Simulation summary

- the reaction SiF(CH3)3* → SiF(CH3)2* + CH3* on Ru(0001): harmonic transition-state theory on rev-vdW-DF2 (remark: this method missed its lab check on barriers) log10 of the rate constant of the forward reaction in s⁻¹ at 200 °C 3.1, log10 of the rate constant of the forward reaction in s⁻¹ at 300 °C 4.3, log10 of the rate constant of the forward reaction in s⁻¹ at 400 °C 5.2, log10 of the reverse rate constant in s⁻¹ at 300 °C, per site at unit coverages -2.5, log10 of the reactive sticking coefficient at 300 °C -7.6
- ferroelectric orthorhombic HfO₂, Ta_Hf defect, total magnetic moment 0 μB for q = +1 and 1 μB for q = 0: hybrid DFT (HSE06) (remark: from an extrapolated curve; such barriers missed their lab check, and real ones can be far lower) ΔE_b for electron capture, q = +1 (classical, from potential energy curves along the configuration coordinate) 0.09 eV
- Mo (space group Im3̄m): DFT (r2SCAN) (remark: not checked against measurements) E_f(V_Mo + Mo_i) at infinite separation 10.85 eV
- Zn at the Σ5 (210)[001] symmetric tilt grain boundary in fcc Rh, substituting for Rh, 3.1 solute atoms per nm²: DFT (r2SCAN) minimum Zn-Rh distance 2.38 angstrom, QTAIM (Bader) atomic charge of the Zn solute 0.45 e, additional expansion perpendicular to the boundary plane vs. the clean boundary -0.05 angstrom
- hydroxylated alpha-Al₂O₃ (0001) carrying 15.3 × 10¹⁴ bridging OH/cm², band of the bend of OH bonded to two Al and Hf (the lower in wavenumber of 2 such; 2 modes per cell) at the reacting site after the step O-H* + HfCl4 → O-HfCl3* + HCl, 1.4 nm² per periodic cell: rev-vdW-DF2 (remark: not checked against measurements; the product may have lower forms) IR intensity per cell from the dynamic dipole normal to the surface 11 km/mol
- CuAl2 (space group I4/mcm), (001) surface, outer planes as cut: Al4/Cu2/Al4/Cu2 at depths of 0.0/1.2/2.4/3.7 Å, axes: 6.0 × 6.0 × 4.9 Å: RPBE//rev-vdW-DF2 (remark: not checked against measurements) surface energy σ (at mid-range chemical potentials) 0.9 J/m²
- the aqueous cleavage of the Si-H bond of Si(GeH3)2(OH)-H (a cluster model of SiGe) by HF2⁻, 3 further explicit waters, etchant at 1 mol/L, associative path: ωB97M-V/SMD//B3LYP-D4 (remark: this method missed its lab check; the change with temperature is unreliable) activation free energy at 80 °C (largest rise from the reactants or any earlier minimum) 83.5 kJ/mol, lg(k/s⁻¹) per bond from Eyring theory at 80 °C and c(etchant) = 1 mol/L 0.5
- the aqueous equilibrium [CdF2(H2O)4] + F⁻ ⇌ [CdF3(H2O)2]⁻ + 2 H2O: DLPNO-CCSD(T)/CBS//B3LYP-D4 plus ωB97M-V/SMD solvation with no outer waters (remark: the same calculation in ωB97M-V/SMD missed its lab check; the method's mean absolute error on like measurements is 9.5 log units) log K for binding at 25 °C 11.4